zinc blende ZnS, manganese diffusing interstitially, path: the lowest for long-range travel, charge +2 by HSE06 (remark: not checked against measurements) -> migration barrier 0.84 eV, migration volume (positive if pressure raises the barrier) 1.3 Å³, slope of the migration barrier with tensile biaxial strain in the (001) plane -5 meV/%, slope of the migration barrier with tensile strain under uniaxial stress along [110] (minimum over orientations) -15 meV/%, slope of the migration barrier with tensile strain under uniaxial stress along [110] (maximum over orientations) 10 meV/%
niobium nitride in P-6m2, palladium diffusion by exchange with a vacancy, replacing nitrogen, with a nitrogen-site vacancy as its partner by optB86b-vdW on r2SCAN geometries (remark: not checked against measurements; an upper bound; activation energies built on it missed their lab check) -> migration barrier (within the (001) plane) 3.02 eV, upper bound on the migration barrier (in all three dimensions) 4.29 eV, top of the highest hop in which the guest moves (above the lowest guest-vacancy pair) 1.05 eV
cassiterite (tin dioxide), nitrogen diffusing interstitially, path: the lowest for long-range travel along one line, charge +1 by HSE06 (remark: a change of spin could lower the barrier; not checked against measurements) -> migration barrier 1.69 eV
ditantalum nitride in P-31m, tungsten diffusing interstitially by optB86b-vdW on r2SCAN geometries (remark: not checked against measurements) -> migration barrier (within the (001) plane) 1.98 eV, migration barrier (in all three dimensions) 2.26 eV
diffusion of the pair of substitutional C and a vacancy on Si sites along the (112)[1-10] symmetric tilt grain boundary in C11b WSi2 by r2SCAN (remark: not checked against measurements) -> migration barrier (along [1-10]) 3.75 eV, migration barrier (along [11-1]) 2.66 eV, migration barrier in the easiest direction minus the bulk's 0.93 eV, migration barrier in the easiest direction minus the bulk's, plus the segregation energy -2.53 eV
rhombohedral lanthanum aluminate in R-3c, fluorine diffusing interstitially, path: the lowest for long-range travel within one plane, charge +1 by PBEsol (remark: depends on the cell's size; not checked against measurements) -> migration barrier 2.03 eV
ruthenium monosilicide in Pm-3m, cobalt diffusion by exchange with a vacancy, replacing silicon, with a silicon-site vacancy as its partner by r2SCAN (remark: not checked against measurements; a structure wasn't relaxed in its final electronic state; activation energies built on it missed their lab check) -> migration barrier (in all three dimensions) 2.83 eV, top of the highest hop in which the guest moves (above the lowest guest-vacancy pair) 2.83 eV
diffusion of the pair of substitutional Cu and a vacancy on Ta sites in bulk WC-type TaN by r2SCAN (remark: not checked against measurements; not relaxed in its magnetic state) -> migration barrier 2.97 eV
ZrN in Fm-3m, V migration by the interstitial mechanism by r2SCAN (remark: not checked against measurements) -> migration barrier (in all three dimensions) 0.74 eV, solution energy at the highest saddle (against bulk V) 8.52 eV
diffusion of the pair of substitutional Mg and a vacancy on Si sites along the coincidence interface of tetragonal MoSi2(110) with Ti-terminated TiN(111), 4:9 surface unit cells, twist angle 0.1°, in-plane strain in TiN of 0.9% and 0.6% by RPBE (remark: the same calculation in r2SCAN missed its lab check; an idealized interface) -> migration barrier (along [-111]) 1.95 eV, migration barrier (in the plane, perpendicular to [-111]) 1.95 eV, migration barrier in the easiest direction minus the bulk's 1.17 eV
Ta5N6 in P63/mcm, nickel diffusing interstitially by optB86b-vdW on r2SCAN geometries (remark: not checked against measurements; may be a little too low, as the path may rely on the cell's periodic images) -> migration barrier (within the (001) plane) 3.29 eV, upper bound on the migration barrier (in all three dimensions) 7.08 eV, solution energy at the highest saddle (against bulk Ni) 5.57 eV
Mo3Al in Pm-3n, Ca migration by the vacancy mechanism, on Mo's site, paired with a vacancy of Mo by r2SCAN (remark: not checked against measurements; an upper bound; activation energies built on it missed their lab check) -> migration barrier (along [010]) 4.55 eV, upper bound on the migration barrier (in all three dimensions) 4.79 eV, top of the highest hop in which the guest moves (above the lowest guest-vacancy pair) 2.56 eV
zinc blende gallium arsenide, bromine diffusing interstitially, path: the lowest for long-range travel, charge +1 by HSE06 -> migration barrier 1.10 eV
titanium silicon carbide in P63/mmc, potassium diffusion by exchange with a vacancy, replacing silicon, with a silicon-site vacancy as its partner by PBEsol on r2SCAN geometries (remark: not checked against measurements; activation energies built on it missed their lab check) -> migration barrier (within the (001) plane) 0.92 eV, top of the highest hop in which the guest moves (above the lowest guest-vacancy pair) 0.46 eV
rhodium silicide in Pnma, scandium diffusion by exchange with a vacancy, Rh-site species + V_Rh pair, cell setting with b < a < c by optB86b-vdW on r2SCAN geometries (remark: not checked against measurements; an upper bound; activation energies built on it missed their lab check) -> migration barrier (along [010]) 2.96 eV, upper bound on the migration barrier (within the (001) plane) 2.96 eV, upper bound on the migration barrier (in all three dimensions) 3.49 eV, top of the highest hop in which the guest moves (above the lowest guest-vacancy pair) 1.63 eV
O_i migration along the (131) twin boundary of C54-phase TiSi2, axes labelled shortest to longest as a, b, c by r2SCAN (remark: not checked against measurements) -> migration barrier (along [10-1]) 1.46 eV, migration barrier (in the plane, perpendicular to [10-1]) 1.48 eV, migration barrier in the easiest direction minus the bulk's 1.00 eV, migration barrier in the easiest direction minus the bulk's, plus the segregation energy -0.13 eV
vanadium nitride in P-6m2, osmium diffusion by exchange with a vacancy, replacing nitrogen, with a nitrogen-site vacancy as its partner by r2SCAN (remark: not checked against measurements; activation energies built on it missed their lab check) -> migration barrier (within the (001) plane) 3.93 eV, upper bound on the migration barrier (in all three dimensions) 3.97 eV, top of the highest hop in which the guest moves (above the lowest guest-vacancy pair) 3.93 eV
diffusion of the Mo vacancy along the (112)[1-10] symmetric tilt grain boundary in C11b MoSi2 by PBEsol (remark: not checked against measurements) -> migration barrier (along [1-10]) 3.35 eV, migration barrier (along [11-1]) 3.71 eV, migration barrier in the easiest direction minus the bulk's -2.28 eV, migration barrier in the easiest direction minus the bulk's, plus the segregation energy -3.29 eV
iridium oxide in P42/mnm, palladium diffusion by exchange with a vacancy, replacing iridium, with an iridium-site vacancy as its partner by optB86b-vdW on r2SCAN geometries (remark: not checked against measurements; a structure wasn't relaxed in its final electronic state; activation energies built on it missed their lab check) -> migration barrier (along [110]) 4.31 eV, upper bound on the migration barrier (in all three dimensions) 4.35 eV, top of the highest hop in which the guest moves (above the lowest guest-vacancy pair) 3.12 eV
niobium carbide in Fm-3m, silicon diffusing interstitially by RPBE on r2SCAN geometries (remark: not checked against measurements; the ideal crystal is unstable in this method) -> migration barrier (in all three dimensions) 2.85 eV, solution energy at the highest saddle (against bulk Si) 8.80 eV
diffusion of the pair of substitutional Co and a vacancy on Ru sites along the Σ3 (111)[1-10] symmetric tilt grain boundary in CsCl-type RuAl by PBEsol (remark: not checked against measurements) -> migration barrier (along [1-10]) 2.45 eV, migration barrier (along [11-2]) 2.45 eV, migration barrier in the easiest direction minus the bulk's 0.18 eV, migration barrier in the easiest direction minus the bulk's, plus the segregation energy -0.79 eV
3C-silicon carbide in F-43m, vacancy-mediated tellurium diffusion on the silicon sublattice, path: the lowest for long-range travel, charge 0 by r2SCAN (remark: depends on the cell's size; not checked against measurements) -> migration barrier 5.17 eV, migration volume (positive if pressure raises the barrier) 11.7 Å³, slope of the migration barrier with tensile biaxial strain in the (001) plane (minimum over orientations) -352 meV/%, slope of the migration barrier with tensile biaxial strain in the (001) plane (maximum over orientations) -23 meV/%, slope of the migration barrier with tensile strain under uniaxial stress along [110] (minimum over orientations) -192 meV/%, slope of the migration barrier with tensile strain under uniaxial stress along [110] (maximum over orientations) 54 meV/%
alpha-quartz GeO2 in P3121, Co migration by the interstitial mechanism, path: the lowest for long-range travel along one line, charge +2 by r2SCAN (remark: not checked against measurements) -> migration barrier 0.22 eV
IrAl in Pm-3m, Ge migration by the vacancy mechanism, on Al's site, paired with a vacancy of Al by optB86b-vdW on r2SCAN geometries (remark: not checked against measurements; an upper bound; activation energies built on it missed their lab check) -> migration barrier (in all three dimensions) 2.26 eV, top of the highest hop in which the guest moves (above the lowest guest-vacancy pair) 1.43 eV